At the r2SCAN-D4//ωB97X-D3(BJ) level, gaseous MoBr(CO) (name: bromo(carbonyl)molybdenum) (remark: not checked against measurements) shows a vertical ionization energy of 8.54 eV, an adiabatic ionization energy of 8.08 eV, a vertical electron affinity of 1.23 eV, an adiabatic electron affinity of 1.57 eV and an anion vertical detachment energy of 1.83 eV.
At the B2GP-PLYP-D3(BJ)//ωB97X-D3(BJ) level, the gas-phase dissociation GaH(NMe2) → GaH + NMe2 (remark: not checked against measurements) shows a bond dissociation energy at 0 K of 1.74 eV.